Computed values

Within r2SCAN+rVV10, La2MnInSe5 (Cmc21) is found to have a maximum integrated spin magnetization within an atomic sphere of 4.12 Bohr magnetons and an energy of the lowest competing magnetic order relative to the lowest altermagnetic order of -1.2 meV per magnetic atom.
Na<sub>3</sub>MgMn<sub>2</sub>O<sub>6</sub> (#1) was studied in r2SCAN+U, where its maximum integrated spin magnetization within an atomic sphere equals 3.37 Bohr magnetons.